amorphous phase of GeO₂, reaction Ge-O + HBr → Ge-Br + H-O of one molecule with one Ge-O bond, lowest found in a search over such bonds; PBE0-D3(BJ) on r2SCAN+rVV10 geometries (remark: the same calculation in r2SCAN+rVV10 missed its lab check on reaction energies; a learned potential made the glass; the attacked bond doesn't fully break); overall reaction energy from the free gas molecule and guest-free glass to the product (negative if downhill) -1.05 eV
amorphous In-Zn oxide (In:Zn = 1:5), Zn atom (neighbours O at 1.83, 1.89 and 1.94 Å; nearest metal Zn at 2.65 Å; 2.32 Å from the defect) at an O vacancy (charge +2; the missing O was bonded to 2 In and 2 Zn; nearest metals Zn at 2.3 Å, Zn at 2.4 Å, In at 2.4 Å, In at 2.7 Å and Zn at 2.9 Å); r2SCAN meta-GGA (remark: such values missed their lab check; a learned potential made the glass); ⁶⁷Zn NMR quadrupolar coupling parameter C_Q 53.9 MHz; quadrupole asymmetry parameter η 0.47
gas-phase abstraction reaction of RuCl₄ with CH₃ to give RuCl₃ and CH₃Cl; r2SCAN-D4//ωB97X-D3(BJ) (remark: the same calculation in ωB97M-V missed its lab check on activation energies; a ground state's spin is unsure); 298 K activation enthalpy along the spin-quartet route from the free reactants -55.7 kJ mol⁻¹
monoclinic hafnium dioxide in P2₁/c, substitutional Nb impurity at the Hf site next to a substitutional N impurity at the O site, charge -1, spin 1/2, on the O site with 4 Hf at a mean 2.20 Å, about C1 symmetry, nucleus: O with 2 Hf at 2.01 to 2.14 Å and 1 Nb at 2.05 Å, 2.05 Å from the atom with the most spin; HSE06 hybrid DFT; oxygen-17 hyperfine interaction tensor eigenvalue closest to zero -5.57 MHz; ¹⁷O HFC principal value Aii (second largest in magnitude) 6.22 MHz; ¹⁷O principal hyperfine coupling constant (largest in magnitude) 7.87 MHz; core spin-polarisation contribution to A_iso(¹⁷O) 1.62 MHz
WN in Pm-3m, interstitial Rh; RPBE on r2SCAN geometries (remark: not checked against measurements); heat of solution of Rh from bulk rhodium 2.62 eV
F migration (inward) at tetragonal MoSi₂(112) (Si termination), the most weakly bound atom of an adsorbed layer of 4.8 F atoms/nm² (4 per cell), with the others left on the surface, from its most stable site up to 2.15 Å deep to that 2.15 to 4.3 Å deep; BEEF-vdW on rescaled rev-vdW-DF2 geometries (remark: not checked against measurements; a host atom moved far off its site; not the effective barrier, as the route passes a lower minimum that would trap the atom); saddle-point energy relative to the initial site, ZPE not included 3.13 eV
ZrSiO₄ (zirconium orthosilicate) in I4₁/amd, substitutional La impurity at the Zr site, charge 0, spin 1/2, about C1 symmetry, nucleus: Si with 4 O at 1.59 to 1.65 Å, 1.65 Å from the atom with the most spin; DD-PBE0 on HSE06 geometries (remark: the defect's images may have set the spin's place; the isotropic part lacks core polarization); A_iso(²⁹Si) 25.0 MHz; silicon-29 dipolar hyperfine coupling constant (A∥ − A_iso)/2 -0.94 MHz
fluorinated monoclinic HfO2(-111), with 18.3 F per nm², reaction Hf(acnac)* + F* + Hacnac(g) → Hf(acnac)2* + HF(g) (acnac = 4-iminopent-2-en-2-olate) at a top Hf atom (originally bonded to 6 F; already out on the surface, 6.3 Å from its lattice site), in a rebuilt form of the surface, 1.31 nm² cell; rev-vdW-DF2//r2SCAN+rVV10 (remark: not checked against measurements; the surface has many rebuilt forms, and lower ones may exist; the surface is metastable, as it has a lower form); ligand-uptake reaction energy -0.70 eV
Si₄O₅N₂-on-silicon system with (001) substrate orientation, O atom (bonded to 2 Si at 1.61 to 1.64 Å with an angle of 152°; 3.4 Å from the defect's centre; 0.6 Å into the amorphous Si4O5N2 from the interface) at an O vacancy with added H (charge +1; 0.1 Å into the Si from the interface) in a stack; r2SCAN ΔSCF on HSE06 geometries (remark: atoms' shifts narrowly missed their lab check; one small model of the interface); O 1s XPS peak shift toward higher binding energy from the average position inside the amorphous Si₄O₅N₂ before the defect is introduced -0.13 eV
a free-standing (001) film of 6 cation layers cut from antipolar orthorhombic (Pbca) ZrO2, indexed on a 10.1 × 5.3 × 5.1 Å cell, bare, doped with 1 Al for Zr and 1 interstitial H per 53 Å² cell, dopants in the second cation layer; r2SCAN+rVV10 (remark: not checked against measurements; includes a lasting rearrangement of the host; the k-mesh can miss a band edge); ionisation potential of the dopant-side surface 7.99 eV; ionization energy at the surface far from the dopants 6.78 eV; electron affinity Eea of the film face nearer the dopant atoms 4.31 eV; surface electron affinity on the side of the slab furthest from the dopant atoms 3.11 eV; calculated band gap (counting any surface states) 3.68 eV
rutile titania in P4₂/mnm, substitutional Ni impurity at the Ti site, net spin 2 μB at charge +2 and 1 μB at charge +1; DD-r2SCAN (remark: the same atoms are lower as another defect; the spin is unsure; one charge is never the lowest (negative U); depends on the cell's size; from an extrapolated curve; such values missed their lab check); E(q = +2, Req of q = +1) − E(q = +2, Req of q = +2) 1.03 eV; Huang–Rhys S of the final charge state +2 after a vertical transition at the geometry of charge state +1 30
fluorinated MgO(111), with 13.1 bridging F per nm², after adsorbing 2.2 HF per nm², reaction HF(g) → HF(surface, split or whole), 0.92 nm² cell; r2SCAN+rVV10 (remark: not checked against measurements); mean reaction energy between zero coverage and this coverage -0.30 eV; ΔEr averaged over the coverage interval starting at 1.1 nm⁻² and ending at this coverage -0.44 eV
CH3C(C)CH3 adsorbed on Al/Ru-terminated RuAl(110); r2SCAN+rVV10//rev-vdW-DF2 (remark: the same calculation in rev-vdW-DF2 missed its lab check; the slab's lower magnetic state isn't used); formation energy (reference species: CH₄(g), H₂(g)) 2.97 eV
transition state for gas-phase ligand exchange between SnCl₂ and Al(C₂H₅)₃ to give Sn(C₂H₅)Cl and Al(C₂H₅)₂Cl, singlet path, step 2 of 2; ωB97X-D3(BJ); distance between the Sn and Cl atoms whose bond is broken in the reaction 2.75 Å; Sn-Cl Mayer bond order (bond broken by the reaction) 0.35; distance between the Al and C atoms whose bond is broken in the reaction 3.04 Å; Al-C Mayer bond order (bond broken by the reaction) 0.09; tin–carbon distance for the bond that the reaction forms 2.20 Å; Mayer bond order for the tin–carbon bond established in the course of the reaction 0.93
bare W(110), reaction Ti(NMe2)3* → Ti(NMe2)2* + NMe2* (further dissociation; following Ti(NMe2)4 → Ti(NMe2)3* + NMe2*; the grafted Ti is bonded to four W of the surface), 1.13 nm² cell; r2SCAN+rVV10; TS bond length of the Ti–N bond that is cleaved 2.93 Å; lower bound on ν‡ (imaginary mode, absolute value) 126 cm⁻¹
a free-standing (100) film of 7 cation layers cut from rock salt (Fm-3m) MgO, 3×3 cell, bare, doped with 1 Ba for Mg per 79 Å² cell, dopants in the second cation layer; LDA on r2SCAN+rVV10 geometries (remark: not checked against measurements); solution energy (taking up rock-salt BaO and giving off rock-salt MgO) 4.465 eV per Ba; Δ(E_vac,near − E_vac,far) on doping (faces near to and far from the dopants) -0.16 eV
Al-site Ta at the commensurate RuAl(110)/TiN(111) heterointerface, Ti-terminated on the TiN side, one solute atom per 1.64 nm², matched at 13:21 surface cells, rotated by 11.3°, TiN strained by 1.7% and -1.2%; RPBE (remark: the same calculation in r2SCAN missed its lab check; an idealized interface, with no sites tried inside the TiN; the conductor would break within itself first); Rice-Wang embrittlement energy per solute atom, signed negative for embrittlers and positive for cohesion enhancers, solute ending up on the RuAl fracture surface -0.11 eV
H-terminated Si₀.₅Ge₀.₅(100)-(2×1) with one H per dimer atom, etch step (*Si)SiH3 → *SiH + SiH2(g) (SiH2 leaving; once the site has reacted with 2 H2), at the Si that starts bonded to H at 1.48, H at 1.48, H at 1.49 and Si at 2.35 Å, whose 1.48 Å bond breaks, whose 2.35 Å bond breaks, 1.22 nm² cell; HSE06-D3(BJ)//r2SCAN+rVV10 (remark: its k-points omit Γ, so the gap may be too wide; may include the relief of strain in an etched pit; one random arrangement of the alloy); calculated band gap Eg of the thin slab after reaction (surface states included, any gas-phase product removed) 2.23 eV; top of the slab's occupied states relative to vacuum at the end of the step, with any evolved gas removed -5.29 eV; lowest unoccupied energy level of the slab relative to vacuum after the reaction step and removal of any gaseous product -3.07 eV
gaseous Ir(thd)(CO)2, name: dicarbonyl(2,2,6,6-tetramethyl-3,5-heptanedionato)iridium; G0W0@ωB97X-D3(BJ)//ωB97X-D3(BJ) (remark: not checked against measurements); binding energy of occupied level 7, counted from the highest, with levels of like energy grouped 11.5 eV; binding energy of occupied level 8, counted from the highest, with levels of like energy grouped 12.0 eV; binding energy of occupied level 9, counted from the highest, with levels of like energy grouped 12.9 eV; binding energy of occupied level 10, counted from the highest, with levels of like energy grouped 13.1 eV; binding energy of occupied level 11, counted from the highest, with levels of like energy grouped 13.2 eV; binding energy of occupied level 12, counted from the highest, with levels of like energy grouped 13.3 eV
amorphous Ga-Zn oxide (Ga:Zn = 1:1), Ga atom (bonded to 5 O; to 4 O without the defect; 2.67 Å from the defect) at interstitial H (charge +1; as a hydroxyl; nearest metals Ga at 2.4 Å, Zn at 2.4 Å, Ga at 2.7 Å, Ga at 2.7 Å and Zn at 2.9 Å); r2SCAN meta-GGA (remark: not checked against measurements; a learned potential made the glass; includes a lasting rearrangement of the glass; without the cell's charged background, about 0.2 eV higher per unit of positive charge; with the core hole its sign may differ); initial-state ΔBE(Ga 1s) vs. the Ga mean in the defect-free film 0.21 eV; Ga 1s binding energy shift in the initial-state approximation, relative to the same atom without the defect 0.17 eV
a free-standing (0001) film of 7 cation layers cut from wurtzite (P63mc) GaN, 2×2 cell, with 3 × (OH⁻ added on the positive face and H⁺ added on the negative face), doped with 1 Al for Ga per 35 Å² cell, dopants in the outermost cation layer at the polarization's negative face; PBEsol on r2SCAN+rVV10 geometries (remark: not checked against measurements; sensitive to the arrangement of H); ΔE_vac(doped) − ΔE_vac(undoped) with ΔE_vac taken as positive minus negative polar face 0.09 eV
bulk GaF3 in R-3c, etch reaction GaF3(s) + N2H4(g) → GaF3(N2H4)(g); HSE06-D3(BJ)//r2SCAN+rVV10 (remark: only r2SCAN+rVV10 has a lab check's verdict); overall reaction energy, normalized per atom removed 0.84 eV
P21/c HfO₂ with 12.5% of the cations replaced by Ce, clamped to the polar phase's (001) plane at -2% biaxial strain, in its own lowest orientation, one quasi-random Hf28Ce4O64 cell; r2SCAN+rVV10 (remark: the monoclinic phase is strongly distorted); mean Bader charge on Ce atoms 2.41 e; mean Bader charge on Hf atoms 2.72 e; mean Bader charge on O atoms -1.34 e
Al(CH₃)₂Cl on Al-terminated Al₃Ta(110) with 3.6 preadsorbed N(CH₃)₂ per nm², 1.4 nm² cell; optB88-vdW//rev-vdW-DF2 (remark: the same calculation in rev-vdW-DF2 missed its lab check on clean surfaces); adsorption energy ΔE_ads (exothermic negative) -0.71 eV; shift in adsorption energy vs. the clean surface (positive if weaker) 0.77 eV